Simulation summary

When the (11-20) surface plane of B3N2P (P3m1, No. 156) (5.5-Å-thick slab) is calculated with GGA-PBEsol, the ionization energy is 5.2 eV.
When B8As3PSb4 (I-4m2, No. 119) is calculated with GGA-PBEsol, the volume is 15 Å³ per atom.